DFT results

Hf₂Ta₃NbC₆ [Pm], neutral Hf-on-Ta antisite defect (Hf_Ta) (site 3 of 3), cell size N_atoms = 24; r²SCAN; mean radial displacement of the defect's first coordination shell (positive outward) 0.032 angstrom; greatest distance moved by any host atom 0.034 angstrom
luzonite Al₀.₂₅Ga₀.₇₅As [P4̄3m], neutral Ga-on-Al antisite defect (Ga_Al), cell size N_atoms = 64; r²SCAN; mean radial displacement of the defect's first coordination shell (positive outward) 0.000 angstrom; greatest distance moved by any host atom 0.002 angstrom
HfTiSn2S8 [P3m1], neutral S vacancy (site 2 of 8), 36-atom cell; PBE+D3(BJ); mean radial displacement of the defect's first coordination shell (positive outward) 0.001 angstrom; greatest distance moved by any host atom 0.715 angstrom
WS₂ [P6₃/mmc], neutral W vacancy defect (v_W), cell size N_atoms = 24; PBE+D3(BJ); mean radial displacement of the defect's first coordination shell (positive outward) -0.001 angstrom; greatest distance moved by any host atom 0.077 angstrom
Co₃NiSi₈ [Pm3̄m], neutral Co vacancy defect (v_Co), cell size N_atoms = 24; LDA; mean radial displacement of the defect's first coordination shell (positive outward) -0.028 angstrom; greatest distance moved by any host atom 0.029 angstrom
spinel Sn₃N₄ [Fd3̄m], neutral Sn vacancy defect (v_Sn) (6-fold site), cell size N_atoms = 28; r²SCAN; mean radial displacement of the defect's first coordination shell (positive outward) 0.153 angstrom; greatest distance moved by any host atom 0.171 angstrom
CaGa₄O₇ [C2/c], neutral O vacancy defect (v_O) (site 4 of 4), cell size N_atoms = 24; PBE; mean radial displacement of the defect's first coordination shell (positive outward) -0.173 angstrom; greatest distance moved by any host atom 0.225 angstrom
Hf3ZrO8 [I-42m], neutral Zr-on-Hf antisite (site 1 of 2), 24-atom cell; PBEsol; mean radial displacement of the defect's first coordination shell (positive outward) 0.017 angstrom; greatest distance moved by any host atom 0.018 angstrom
Th₂CeO₆ [Immm], neutral O vacancy defect (v_O) (next to 2 Ce and 2 Th), cell size N_atoms = 36; PBEsol; mean radial displacement of the defect's first coordination shell (positive outward) 0.143 angstrom; greatest distance moved by any host atom 0.201 angstrom
ScCu₃Se₃ [R3̄], neutral Sc vacancy defect (v_Sc), cell size N_atoms = 28; PBEsol; mean radial displacement of the defect's first coordination shell (positive outward) -0.064 angstrom; greatest distance moved by any host atom 0.161 angstrom
Ga4As3P [P-43m], neutral As vacancy, 32-atom cell; PBEsol; mean radial displacement of the defect's first coordination shell (positive outward) -0.272 angstrom; greatest distance moved by any host atom 0.289 angstrom
kieserite-type MgH2SeO5 [C2/c], neutral Mg-on-Se antisite, 36-atom cell; PBE; mean radial displacement of the defect's first coordination shell (positive outward) 0.278 angstrom; greatest distance moved by any host atom 0.330 angstrom